CuSc3 [#62], zinc dopant on a copper site, 1 in 8 by SevenNet-l3i5 (machine-learned potential) → ΔE_sub -0.16 eV
Al5Pt4Rh [#83] by GGA-PBEsol → V/N 14.1 Å3/atom
GaIn4Sc5 [#123] by r²SCAN → unit-cell parameter a 3.200 Å, c lattice constant 21.03 Å, ρ_calc 5.813 g/cm^3, average nearest-neighbor distance 3.064 Å, shortest interatomic distance d_min 2.927 Å
ZrTe, neutral Te vacancy in a sheet, 36-atom cell, Zr-rich by PET-OMat-S (machine-learned potential) → formation energy E_f 1.26 eV